First-principles data

HSE06 hybrid DFT run on Si, substitutional Ta impurity, charge 0, spin 1/2, about D2d symmetry, nucleus: Si with 4 Si at 2.36 Å, 8.04 Å from the atom with the most spin, mean of 8 alike (remark: the isotropic part lacks core polarization) finished: principal ²⁹Si hyperfine value (smallest in size) = -1.19 MHz, principal ²⁹Si hyperfine value (middle in size) = -1.23 MHz, principal ²⁹Si hyperfine value (largest in size) = -1.37 MHz